First-principles data

[PET-OMat-S (machine-learned potential)] Al3As3Mn6Ti (space group P-6m2, no. 187): single-crystal elastic constant C44 = 80.02 GPa, ν (Hill average) = 0.217, speed of sound (longitudinal, polycrystalline) = 6.351 km s⁻¹, polycrystalline shear wave velocity = 3.816 km s⁻¹, θ_D^el = 521.6 K